First-principles data

Hf2SnC MAX phase (space group P63/mmc), (10-11) surface, ending in Sn over Hf and C by r²SCAN => work function 3.88 eV
DyCuPb (space group P63mc), (10-10) surface, ending in CuPb over 2 Dy by r²SCAN => tensile surface stress averaged over directions 0.9 N/m